First-principles data

MgGeO2 (Pm) by r2SCAN meta-GGA (remark: doubtful) → reciprocal of the direction-averaged inverse hole effective mass 3.568 m₀
In6Se5S (Cm) by PBE+D3(BJ) → reciprocal of the direction-averaged inverse hole effective mass 0.127 m₀
Cs4HgCdTe2 (R-3m), biaxial ε∥ = -1%, (0001) plane by DFT (PBE) (remark: doubtful) → reciprocal of the direction-averaged inverse hole effective mass 0.823 m₀
Ga5AlP6 (Pm), biaxial ε∥ = +3%, (001) plane by DFT (PBEsol) → reciprocal of the direction-averaged inverse hole effective mass 0.222 m₀, energy relative to the unstrained structure 20.30 meV atom⁻¹, half-trace of the in-plane stress tensor (compression negative) 5.233 GPa
B-Nb2O5 (C2/c), -1.5% uniaxial strain along [100] by mBJ → reciprocal of the direction-averaged inverse hole effective mass 3.711 m₀
Zn3InGaO6 (R3m) by DFT (PBEsol) → reciprocal of the direction-averaged inverse hole effective mass 0.929 m₀
IGZO (R3m), biaxial ε∥ = -0.8%, (0001) plane by RPBE → reciprocal of the direction-averaged inverse hole effective mass 1.145 m₀
cesium silver antimony chloride double perovskite (Fm-3m), biaxial ε∥ = +2%, (110) plane by DFT (PBEsol) → reciprocal of the direction-averaged inverse hole effective mass 0.366 m₀, energy relative to the unstrained structure 2.783 meV atom⁻¹, half-trace of the in-plane stress tensor (compression negative) 0.791 GPa